Simulation summary

Task: estimate the r2SCAN+rVV10 result for BaGa (space group R-3m).
Answer: interband ε2 at 0.5 eV 34, interband ε2 at 0.75 eV 23, interband ε2 at 1 eV 22, interband ε2 at 1.25 eV 16, interband ε2 at 1.5 eV 16 and interband ε2 at 2 eV 16

Q: What does DFT (r2SCAN) give for InAlO2 (space group R-3m)?
A: The interband ε2 at 0.5 eV is 10, the interband ε2 at 0.75 eV is 7.4, the interband ε2 at 1 eV is 6.2, the interband ε2 at 1.25 eV is 5.7, the interband ε2 at 1.5 eV is 5.7 and the interband ε2 at 2 eV is 6.5.

Task: estimate the DFT (r2SCAN) result for Sc3Ag2 (space group I4/mmm).
Answer: interband ε2 at 3 eV 7.6 and interband ε2 at 5 eV 5.5

Q: What does DFT (r2SCAN) give for ScCoNiB2 (space group I-4m2)?
A: The interband ε2 at 0.5 eV is 30, the interband ε2 at 0.75 eV is 39, the interband ε2 at 1 eV is 33, the interband ε2 at 1.25 eV is 30, the interband ε2 at 1.5 eV is 27 and the interband ε2 at 2 eV is 17.

Task: estimate the DFT (r2SCAN) result for SrCaAgIn (space group F-43m).
Answer: interband ε2 at 3 eV 7.1 and interband ε2 at 5 eV 4.7

Q: What does DFT (r2SCAN) give for YMgAl2 (space group P4/mmm)?
A: The interband ε2 at 0.5 eV is 26, the interband ε2 at 0.75 eV is 22, the interband ε2 at 1 eV is 20, the interband ε2 at 1.25 eV is 17, the interband ε2 at 1.5 eV is 19 and the interband ε2 at 2 eV is 28.

Q: What does DFT (r2SCAN) give for Pt6AuSn (space group P4/mmm)?
A: The interband ε2 at 0.5 eV is 84, the interband ε2 at 0.75 eV is 55, the interband ε2 at 1 eV is 35, the interband ε2 at 1.25 eV is 32, the interband ε2 at 1.5 eV is 31 and the interband ε2 at 2 eV is 26.

Task: estimate the DFT (r2SCAN) result for Pd6BiSb2 (space group P-62m).
Answer: interband ε2 at 3 eV 11 and interband ε2 at 5 eV 8.0

Task: estimate the DFT (r2SCAN) result for TaRh3Ga2 (space group P4/mmm).
Answer: interband ε2 at 0.5 eV 17, interband ε2 at 0.75 eV 18, interband ε2 at 1 eV 23, interband ε2 at 1.25 eV 28, interband ε2 at 1.5 eV 27 and interband ε2 at 2 eV 23

Q: What does DFT (r2SCAN) give for Ni8Zn (space group I4/mmm)?
A: The interband ε2 at 3 eV is 11 and the interband ε2 at 5 eV is 5.8.

Q: What does DFT (r2SCAN) give for Sc3Ni2Ga (space group P4/mmm)?
A: The interband ε2 at 3 eV is 13 and the interband ε2 at 5 eV is 9.7.

Task: estimate the DFT (r2SCAN) result for La2PtCu3Ga4 (space group P-4m2).
Answer: interband ε2 at 3 eV 6.8 and interband ε2 at 5 eV 9.1

Q: What does DFT (r2SCAN) give for Mg6AgZn (space group I4/mmm)?
A: The interband ε2 at 3 eV is 3.2 and the interband ε2 at 5 eV is 0.76.

Q: What does DFT (r2SCAN) give for Zr2Pt9Ga (space group P4/mmm)?
A: The interband ε2 at 3 eV is 24 and the interband ε2 at 5 eV is 9.7.

Task: estimate the DFT (r2SCAN) result for LaMgAgGe2 (space group I-4m2).
Answer: interband ε2 at 0.5 eV 37, interband ε2 at 0.75 eV 21, interband ε2 at 1 eV 16, interband ε2 at 1.25 eV 14, interband ε2 at 1.5 eV 15 and interband ε2 at 2 eV 17

Task: estimate the DFT (r2SCAN) result for NbVPd2 (space group P4/mmm).
Answer: interband ε2 at 0.5 eV 105, interband ε2 at 0.75 eV 62, interband ε2 at 1 eV 54, interband ε2 at 1.25 eV 41, interband ε2 at 1.5 eV 34 and interband ε2 at 2 eV 24

Task: estimate the DFT (r2SCAN) result for La2Pt3Sn (space group P63/mmc).
Answer: interband ε2 at 0.5 eV 37, interband ε2 at 0.75 eV 28, interband ε2 at 1 eV 27, interband ε2 at 1.25 eV 20, interband ε2 at 1.5 eV 32 and interband ε2 at 2 eV 20

Task: estimate the DFT (r2SCAN) result for Ca3Au3Al (space group C2/m).
Answer: interband ε2 at 0.5 eV 93, interband ε2 at 0.75 eV 52, interband ε2 at 1 eV 36, interband ε2 at 1.25 eV 24, interband ε2 at 1.5 eV 17 and interband ε2 at 2 eV 9.5

Q: What does DFT (r2SCAN) give for BaCu2BSe4 (space group I-42m)?
A: The interband ε2 at 0.5 eV is 26, the interband ε2 at 0.75 eV is 8.1, the interband ε2 at 1 eV is 3.4, the interband ε2 at 1.25 eV is 2.9, the interband ε2 at 1.5 eV is 2.4 and the interband ε2 at 2 eV is 1.1.

Q: What does DFT (r2SCAN) give for LaMo2Ge2C (space group P4/mmm)?
A: The interband ε2 at 3 eV is 20 and the interband ε2 at 5 eV is 10.

Q: What does DFT (r2SCAN) give for NdAuIn (space group P-62m)?
A: The interband ε2 at 0.5 eV is 12, the interband ε2 at 0.75 eV is 34, the interband ε2 at 1 eV is 36, the interband ε2 at 1.25 eV is 39, the interband ε2 at 1.5 eV is 31 and the interband ε2 at 2 eV is 24.

Task: estimate the DFT (r2SCAN) result for Hf2Rh5As (space group Pbam).
Answer: interband ε2 at 0.5 eV 48, interband ε2 at 0.75 eV 40, interband ε2 at 1 eV 27, interband ε2 at 1.25 eV 31, interband ε2 at 1.5 eV 31 and interband ε2 at 2 eV 26

Q: What does DFT (r2SCAN) give for ordered In0.75Ga0.25 (space group P4/mmm)?
A: The interband ε2 at 0.5 eV is 115, the interband ε2 at 0.75 eV is 61, the interband ε2 at 1 eV is 46, the interband ε2 at 1.25 eV is 47, the interband ε2 at 1.5 eV is 30 and the interband ε2 at 2 eV is 16.

Task: estimate the DFT (r2SCAN) result for MgPd4Zn2Ge (space group P4/mmm).
Answer: interband ε2 at 0.5 eV 59, interband ε2 at 0.75 eV 40, interband ε2 at 1 eV 19, interband ε2 at 1.25 eV 11, interband ε2 at 1.5 eV 7.6 and interband ε2 at 2 eV 6.8